gaseous AlMe2(NiPr2), name: (diisopropylamido)dimethylaluminium
functional: binary-encounter-Bethe (BEB) theory on G0W0 levels//ωB97X-D3(BJ)
remark: this method missed its lab check
peak total electron-impact ionization cross section: 30.2 Å²

a-InGaZnO (In:Ga:Zn = 2:3:1), Ga atom (bonded to 4 O; 3.15 Å from the defect) at an O vacancy (charge 0; the missing O was bonded to 3 In; nearest metals In at 1.4 Å, In at 2.1 Å, In at 2.2 Å, Ga at 3.1 Å and Zn at 3.3 Å)
functional: r²SCAN
remark: not checked against measurements; a learned potential made the glass; with the core hole its sign may differ
initial-state Ga 1s binding-energy shift (relative to its element's mean in the defect-free film): -0.59 eV
initial-state Ga 1s binding-energy shift (relative to the same atom without the defect): 0.07 eV

β-Si<sub>3</sub>N<sub>4</sub> (P6<sub>3</sub>/m), B<sub>Si</sub> center, neutral spin-1/2 defects at 1×10²⁰ cm⁻³, direction-averaged
functional: PBEsol (partly with r2SCAN force constants) + T-matrix and Boltzmann transport
remark: the same calculation in r2SCAN missed its lab check; leaves out scattering by the defect's spin or reorientation; this method makes the pure crystal's conductivity far too high; sensitive to a small gap between the defect's levels
added thermal resistivity at 300 K: 2.2 m K/kW

GaAs(110) surface with each top-layer Ga capped by one OH and each top-layer As by one H, band of the symmetric Si-C stretch of CH3 bonded to Si (one mode per cell) at the reacting site after the step O-H* + SiMe3(NMe2) → O-SiMe3* + HNMe2, 1.4 nm² per periodic cell
functional: r2SCAN+rVV10
remark: not checked against measurements; the product may have lower forms
infrared intensity (per cell, field normal to the surface): 0.1 km/mol

monoclinic ZrO<sub>2</sub>, Pt<sub>Zr</sub> center, charge +1, spin 1/2, about C1 symmetry, nucleus: O with 1 Pt at 2.00 Å and 3 Zr at 2.18 to 2.34 Å, 3.93 Å from the atom with the most spin
functional: PBEsol on HSE06 geometries
isotropic ¹⁷O hyperfine coupling a: 0.56 MHz
axial ¹⁷O hyperfine coupling b (A∥ = a + 2b): -6.92 MHz
quadrupole coupling eQVzz/h of ¹⁷O: -5.43 MHz
net spin on the atom (in its Voronoi cell): 0.038 electrons

a regular As-As bond with added 2 H near the interface of Al2O3 on As-terminated In0.5Ga0.5As(001), 1.2 Å into the In0.5Ga0.5As from interface 2, the lower As-terminated (001) face of In0.5Ga0.5As against Al2O3
functional: HSE06
remark: one site in one model
net spin moment (charge state 0): 0.00 μB

a-InGaO (In:Ga = 2:1), In atom (bonded to 5 O; 2.49 Å from the defect) at interstitial H (charge +1; as a hydroxyl; nearest metals In at 2.5 Å, In at 2.5 Å, In at 2.8 Å, In at 3.0 Å and In at 3.1 Å)
functional: LAK on r2SCAN geometries
remark: such values missed their lab check, which had only other elements; a learned potential made the glass; the sign means little, as η is near 1
quadrupole coupling C_Q of ¹¹⁵In: 106 MHz

the reaction MoI4* → MoI3* + I* on Si-terminated Mo3Si(110) precovered with 3.7 N(CH3)2 per nm², 1.35 nm² cell
functional: RPBE//rev-vdW-DF2
remark: the barrier may be too high, as the path starts above the reactants' lowest state; the layer rearranges into a higher form than its reference, and a lower one may exist; the search may have missed a lower arrangement of the layer; any barrier to entering the layer is left out
energy of the transition state relative to the gas-phase reactant: 2.95 eV

Ir (Fm-3m), cleavage through a sheet of V on Ir sites in the (111) plane, 3.91 V per nm² or 1 per 4 primitive cells of the plane, neutral cell, cut between atomic planes 2.22 Å apart
functional: r²SCAN
remark: not checked against measurements
relaxed work of separation (both faces together): 5.38 J/m²

a-InGaZnO (In:Ga:Zn = 4:1:1), O atom (bonded to 3 In at 2.03 to 2.17 Å), pristine, quenched model 6
functional: r2SCAN with semicore states
remark: such values missed their lab check; a learned potential made the glass
quadrupole coupling C_Q of ¹⁷O: 4.74 MHz

a shorted capacitor of tetragonal (P4mm) BaTiO3 (001) between Fe(001) electrodes, 16 cation planes thick, ending in TiO2 below and BaO above, bcc Fe strained to fit the film, abrupt single-domain model, polarized away from the top interface, planes counted from the interface that the polarization points away from
functional: r2SCAN+rVV10
remark: not checked against measurements
out-of-plane polar cation-anion offset in cation plane 13: 0.10 Å
out-of-plane polar cation-anion offset in cation plane 14: 0.11 Å
out-of-plane polar cation-anion offset in cation plane 15: 0.10 Å
out-of-plane polar cation-anion offset in cation plane 16: 0.05 Å

the transition state for diffusion of F into the Ni/Si-terminated NiSi(111) surface, axes b < a < c, the most weakly bound atom of an adsorbed layer of 5.2 F atoms/nm² (4 per cell), with the others left on the surface, between its most stable site up to 2.15 Å deep and that 2.15 to 4.3 Å deep
functional: rev-vdW-DF2
largest displacement of a host atom (in the cell, from all its F atoms together): 0.74 Å
strain energy of the host lattice (in the cell, from all its F atoms together): 2.06 eV